DFT results

crystal & symmetry & case & functional & remark & relative formation energy of Zr (most stable site = 0) under extreme Ru-rich conditions, at which a native defect forms at no energy cost [eV] & relative formation energy of Zr (most stable site = 0) under extreme Al-rich conditions, at which a native defect forms at no energy cost [eV] & defect formation energy relative to the lowest-energy Zr site, with chemical potentials halfway between their extremes [eV] \\
\hline
ruthenium aluminide (RuAl) & Pm3̄m, no. 221 & Zr_Ru & PBEsol & not checked against measurements; may not be converged with the cell's size & 2.61 & 0.34 & 1.48 \\